First-principles data

Calculations on MoTe2 (P-6m2) with vdW-DF3-opt2 yield a calculated band-gap energy of 0.95 eV. When MoTe2 (2H, P63/mmc) is measured, the band gap is 1.0 eV.
Calculations on BaAu2Sb2 (P21/m) with LDA (VWN) yield an average DOS within approximately ±0.2 eV of the Fermi level of 0.350 states/eV per atom.
Calculations on Hf$_2$CN$_4$ (P$\bar{3}$m1) (-2% uniaxial strain along [0001]) with DD-PBE0 yield a calculated band-gap energy of 3.62 eV.
With HSE06 hybrid DFT, we obtain for PbSi$_3$Ge$_4$ (R3m) an average DOS within approximately ±0.2 eV of the Fermi level of 0.066 states/eV per atom.
With DFT (PBEsol), we obtain for ScBiO$_3$ (Cc) a lattice constant a of 9.827 Å, a b-axis length of 5.782 Å, a length of lattice vector c of 10.01 Å, a density of 7.439 g cm⁻³, a mean NN distance of 2.103 Å and an angle between the a and c axes of the conventional cell of 108.5 degrees.
With WC, we obtain for Pd$_3$Al (I4/mcm) an average volume per atom of 14.5 A^3/atom.
With r2SCAN+rVV10, we obtain for TaRu3B (Pm-3m) an average DOS within approximately ±0.2 eV of the Fermi level of 0.253 states/eV per atom.
Calculations on RbTaF$_6$ (Fm$\bar{3}$m) (+3% uniaxial strain along [111], other dimensions held) with r2SCAN meta-GGA (remark: without LO-TO splitting) yield a top zone-centre optical mode of 688 cm-1.
Calculations on Ga$_2$S$_2$Te (Cc) (+1.5% uniaxial strain along [100]) with B1WC yield a calculated band-gap energy of 2.68 eV.
With DFT (PBEsol), we obtain for CaSiTeO6 (P-6c2) (+1.5% uniaxial strain along [0001]) a static dielectric constant ε$_0$ of 9.6.
With DFT (PBEsol), we obtain for LiLaNBr (R3m) a Debye characteristic temperature from elastic data of 213.6 K.
With r2SCAN meta-GGA, we obtain for Hg4CdSe4Te (Imm2) a formation energy of -0.32 eV atom⁻¹.
Calculations on KNaAsH (P3m1) with DSH yield a calculated band-gap energy of 2.11 eV.
With DFT (PBEsol), we obtain for Y2In2BN5 (R-3m) an electron effective mass of 0.14 mₑ.
With r2SCAN meta-GGA, we obtain for Ti$_3$Ni$_2$Ga (P4/mmm) an average volume per atom of 14.1 A^3/atom.
Calculations on K$_2$Ag$_2$Cd$_2$Se$_3$S (P1) with r2SCAN meta-GGA yield a formation energy of -0.80 eV atom⁻¹.